Calculated properties

TaNb3N4 (C2) by AM05 → enthalpy of formation -1.44 eV atom⁻¹
SnGeF4 (P21) by r2SCAN+rVV10+SOC (remark: doubtful: it includes the strain energy of another functional's geometry) → enthalpy of formation -2.30 eV atom⁻¹
BiSnSbTe4 (R3m) by PET-OMat-S (machine-learned potential) (remark: doubtful: it includes the strain energy of another functional's geometry) → enthalpy of formation -0.21 eV atom⁻¹
SnGeSi2O8 (Imm2) by SevenNet-0 (machine-learned potential) → enthalpy of formation -2.05 eV atom⁻¹